Calculated properties

We ran PBEsol on ordered ZnSe0.75S0.25 in P-43m, no. 215 and found that its volume per atom is 22.2 Å³ per atom.

We ran vdW-DF-cx on a neutral Ge-on-Si antisite defect (GeSi) (next to 3 Si and 1 Sn) in Si3GeSn2 in P3m1, no. 156 (calculated in a cell of 24 atoms) (remark: doubtful) and found that its N(E) within ~0.4 eV of EF is 0.215 states/eV per atom.

When C replacing N (CN) (site 4 of 4) in ordered Sc0.25In0.25Ga0.5N in Pm, no. 6 (on 1 of 16 sublattice sites) is calculated with PBEsol, the a-axis lattice constant is 5.359 angstrom, the b is 3.357 angstrom, the unit-cell parameter c is 5.827 angstrom, the average nearest-neighbor distance at the 4-coordinate dopant site is 2.109 angstrom and the atomic volume change ΔΩ/Ω0 is 0.753 %.

When ordered Sn0.5Si0.5O2 in Cmmm, no. 65 is calculated with PBE, the a-axis lattice constant is 6.328 angstrom, the b is 6.506 angstrom, the unit-cell parameter c is 2.979 angstrom, the ρ_calc is 5.708 g/cc, the mean distance to the closest neighbouring atom is 1.854 angstrom and the Si–neighbour distance averaged over the 6 closest atoms is 1.846 angstrom.